DFT results

Calculations on hexagonal Na3Sb (10-11) (space group P63/mmc, hexagonal) (8.3 Å slab) with MACE-MPA-0+D3(BJ) (machine-learned potential) yield a surface energy σ of 0.55 J m-2.

With MACE-MPA-0 (machine-learned potential), we obtain for a (001)-oriented surface of KNaSe (potassium sodium selenide) (space group Pnma, orthorhombic) (8.8 Å slab) a surface energy σ of 0.31 J m-2.

Calculations on the (001) surface of Li2TiF6 (space group P42/mnm) (4.5 Å film) with SevenNet-l3i5 (machine-learned potential) yield a surface energy σ of 0.27 J m-2.

Calculations on ordered Ge0.5Si0.5O2 (010) (space group Cmmm, orthorhombic) (12.3 Å slab) with PBE+D3(BJ) (remark: doubtful: it includes the strain energy of another functional's geometry) yield a surface energy σ of 1.31 J m-2.

Calculations on CSi3 (11-20) (space group R3m, rhombohedral) (8.5 Å slab) with GGA-PBEsol yield a surface energy σ of 1.04 J m-2.

With PET-MAD-S 1.6 (machine-learned potential), we obtain for tetragonal InTe (100) (4.3 Å slab) a surface energy σ of 0.19 J m-2.

With WC, we obtain for a (11-20)-oriented surface of InGaAlP3 (indium gallium aluminum phosphide) (space group P3m1, trigonal) (5.9 Å slab) (remark: doubtful: it includes the strain energy of another functional's geometry) a surface energy σ of 0.88 J m-2.

Calculations on the (010) surface of TiIrO4 (space group Cmmm) (6.5 Å film) with MACE-MPA-0 (machine-learned potential) yield a surface energy σ of 0.57 J m-2.

With MEAM (force field), we obtain for intermetallic Fe3Co (100) (space group Pmma, orthorhombic) (5.9 Å slab) a surface energy σ of 2.39 J m-2.

With GGA-PBE, we obtain for a (001)-oriented surface of HfPtSi (hafnium platinum silicide) (space group Pnma, orthorhombic) (11.3 Å slab) a surface energy σ of 2.32 J m-2.

Calculations on the (0001) surface of hcp Y (space group P63/mmc) (16.7 Å film) with GGA-PBE (remark: doubtful: it includes the strain energy of another functional's geometry) yield a surface energy σ of 1.01 J m-2.

With GGA-PBE, we obtain for a (001)-oriented surface of ZrAgGe (zirconium silver germanide) (space group I4/mmm, tetragonal) (14.3 Å slab) (remark: doubtful: it includes the strain energy of another functional's geometry) a surface energy σ of 1.40 J m-2.

Calculations on a (100)-oriented surface of K4IrO4 (potassium iridium oxide) (space group I4/m, tetragonal) (15.6 Å slab) with r2SCAN+D3(BJ)-ATM (remark: doubtful: it includes the strain energy of another functional's geometry) yield a surface energy σ of 0.74 J m-2.

Calculations on monoclinic ZrO2 (001) (space group P21/c, monoclinic) (10.4 Å slab) with SevenNet-l3i5+D3(BJ) (machine-learned potential) yield a surface energy σ of 1.60 J m-2. Measurements on ZrO2 (monoclinic, P21/c) find a mean surface energy of 1.9 J/m² (surface enthalpy, derived from experimental data).

Calculations on a (10-10)-oriented surface of K2HgAs (potassium mercury arsenide) (space group P63/mmc, hexagonal) (4.5 Å slab) with GGA-PBEsol yield a surface energy σ of 0.15 J m-2.

With GGA-PBE, we obtain for the (100) surface of TiNbO4 (space group Cmmm) (13.2 Å film) (remark: doubtful: it includes the strain energy of another functional's geometry) a surface energy σ of 0.44 J m-2.